PBEsol on rescaled r²SCAN geometries (VASP) gives N_C at a triple Shockley stacking fault (3SSF) of type (5,3) on (0001) in SiC [#186] (4H polytype, Zhdanov numbers counted towards the Si face, charge +1) (remark: not checked against measurements; uncertain by about 0.01 eV from the potential step across the fault) a segregation energy (on the site nearest the fault plane, negative if bound, from the bulk's hexagonal site, from the side of the polar fault on which the guest's energy is lower) of 0.236 eV and a segregation energy (on the lowest site near the fault, negative if bound, from the bulk's hexagonal site, from the side of the polar fault on which the guest's energy is lower) of 0.087 eV.
RPBE on r²SCAN geometries gives hafnium at a substitutional copper site at the extrinsic stacking fault on the (111) plane in Cu [#225] (remark: not checked against measurements) a segregation energy at the site closest to the fault plane (negative = bound) of -0.048 eV.
RPBE on r²SCAN geometries gives Mn solute atom at an Ru lattice site near the I1 SF on (0001) of Ru [#194] (remark: not checked against measurements) a segregation energy at the site closest to the fault plane (negative = bound) of -0.093 eV.
DFT (r2SCAN) predicts that V on Mo's site at the top of the slip by 1/2[11-1] on (112) in Mo [Im-3m] (remark: not checked against measurements) has a segregation energy at the site closest to the fault plane (negative = bound) of 0.117 eV and a minimum segregation energy among sites near the fault, negative if attractive of 0.070 eV.